r2SCAN molecular dynamics predicts that the recoil ejection of SiH from the surface of HBr-modified Si(100) (0.8 HBr nm⁻² added to the bare p(2×2) buckled-dimer surface) (8.174 eV of recoil energy imparted along the outward normal to the entire SiH moiety, attached via 3 Si–Si bonds with its Si lying 2.02 Å beneath the topmost atom, 1.18 nm² simulation cell, 0 K, single run) has a spin magnetic moment within the atom-centered spheres of the SiH at 100.93 fs into the trajectory of 0.25 μB, a spin magnetic moment within the atom-centered spheres of the SiH at 127.48 fs into the trajectory of 0.24 μB, a spin magnetic moment within the atom-centered spheres of the SiH at 161.19 fs into the trajectory of 0.24 μB, a spin magnetic moment within the atom-centered spheres of the SiH at 198.42 fs into the trajectory of 0.22 μB and a spin magnetic moment within the atom-centered spheres of the SiH at 260.73 fs into the trajectory of 0.27 μB.